| Crystal | Space group | System | Theory | Remark | Volume [Å³/atom] |
|---|---|---|---|---|---|
| Pd8AuGe2 | C2/m, no. 12 | +3% (001) biaxial strain | GGA-PBEsol | - | 15.3 |
| RhIn2 | Fmmm, no. 69 | - | GGA-PBEsol | doubtful: it relaxed to a cell whose proportions differ from the given one's by over 8% | 20.8 |